Computed values

Task: estimate the transition-state theory on PBEsol with r²SCAN+rVV10's prefactor result for a B adatom on Cu(110) (remark: the same calculation in r2SCAN+rVV10 missed its lab check on barriers; the adatom is metastable, as it's lower once it enters or rearranges the surface).
Answer: hopping rate per path in the second easiest direction at 25 °C 1.4e-14 s⁻¹, hopping rate per path in the second easiest direction at 100 °C 3.4e-09 s⁻¹, hopping rate per path in the second easiest direction at 250 °C 0.0048 s⁻¹ and hopping rate per path in the second easiest direction at 400 °C 12 s⁻¹

Q: What does transition-state theory on RPBE with r²SCAN+rVV10's prefactor give for an In adatom on W(100) (remark: the same calculation in r2SCAN+rVV10 missed its lab check on barriers)?
A: The hopping rate per path in the second easiest direction at 25 °C is 0.0042 s⁻¹, the hopping rate per path in the second easiest direction at 100 °C is 4.2 s⁻¹, the hopping rate per path in the second easiest direction at 250 °C is 11000 s⁻¹ and the hopping rate per path in the second easiest direction at 400 °C is 910000 s⁻¹.